r2SCAN+rVV10 run on isolated slab with 6 metal-atom layers built from bulk P21/c ZrO2 in the (-111) orientation, no adsorbates, 1 Sn_Zr per 44 Å² supercell, dopants in the outermost cation plane (remark: this method missed its lab check) finished: segregation energy from the film's middle (negative if favorable) = -0.308 eV per Sn